Calculated properties

Within RPBE, InP (F-43m) (under a constant hydrostatic pressure of 8 GPa, in tension along [100], other stresses relaxed, stress and strain counted from the hydrostatic state) (remark: past the first instability in r2SCAN) is found to have a true tensile stress at 35% strain of 18.0 GPa.
An O atom (bonded to 2 In, 1 Ga and 1 Zn; 3.34 Å from the defect) at an O vacancy (charge +2; the missing O was bonded to 1 Ga and 2 Zn; nearest metals Zn at 1.9 Å, Zn at 2.0 Å, Ga at 2.2 Å, Zn at 3.3 Å and Ga at 3.5 Å) in underdense amorphous InGaZnO4 of density 5.24 g/cm³ was studied in r2SCAN (remark: not checked against measurements; a learned potential made the glass; without the cell's charged background, about 0.2 eV higher per unit of positive charge; with the core hole its sign may differ), where its O 1s XPS binding energy shift (initial-state approximation) referenced to the mean of all O sites in the defect-free film equals 0.67 eV and its initial-state O 1s core-level binding energy shift relative to the same atom in the defect-free structure equals 0.47 eV.
the P21/c monoclinic phase of Hf0.5Zr0.5O2 with Pb dopants at 9.38% of cation sites and charge-neutralizing O vacancies at 4.69% of sites (relaxed lattice parameters and positions (zero stress), one Zr15Hf14Pb3O61 SQS, no configurational averaging) was studied in r2SCAN+rVV10 (remark: not checked against measurements), where its ΔE vs. Pca2_1 equals 1.5 meV per formula unit.
Within DLPNO-CCSD(T)/CBS//B3LYP-D4 plus ωB97M-V/SMD solvation with no outer waters and a literature proton hydration energy, the reaction [Zn(C2H3N3)(H2O)5]²⁺ ⇌ [Zn(C2H2N3)(H2O)5]⁺ + H⁺ in aqueous solution (ligand, in any protonation state: 1,2,4-triazole) (remark: the same calculation in ωB97M-V/SMD missed its lab check; the method's mean absolute error on like measurements is 4.4 log units) is found to have a pK_a at 25 °C of 7.5.
Within RPBE//r2SCAN+rVV10, the reaction Cu(acac)* + Hacac(g) → Cu(acac)2* + H* (on O) at a top Cu atom (originally bonded to 3 O) on clean CuO(111) slab (cell area 1.39 nm²) (remark: not checked against measurements; a state may be metastable; crowded by its periodic images; its electronic state is in doubt; r2SCAN+rVV10 distorts this crystal's cell) is found to have a reaction energy of the ligand's uptake of 0.60 eV.
Within r2SCAN, an interstitial metal atom, Zn, in a-SiN:H with hydrogen concentration of 20 at.% (q = 0, average of the lowest-energy sites of the cells) (remark: this method missed its lab check; the glass is a bond-switching model; the guest binds to a flaw of the glass in some cells) is found to have a nearest-neighbour distance from Zn of 1.54 Å.
The reaction Et* + H* → C2H6 (ligand's removal by adsorbed hydrogen; following C2H6 → Et* + H*) on bare Ir(111) (1.02 nm² cell) was studied in r2SCAN+rVV10 (remark: not checked against measurements), where its activation energy equals 0.67 eV and its reverse barrier height with respect to the products in their adsorbed state equals 0.55 eV.
Within HSE06, the As_Si-Zn_Si associate in Si-I (charge +1, spin 1, about C3v symmetry, nucleus: Si with 4 Si at 2.35 to 2.37 Å, 3.86 Å from the atom with the most spin, mean of 6 alike) (remark: the ground state is unsure; probably depends on the cell's size; the isotropic part lacks core polarization) is found to have an isotropic part of the ²⁹Si hyperfine tensor of -0.39 MHz and a b(²⁹Si) (A∥ = a + 2b) of -2.28 MHz.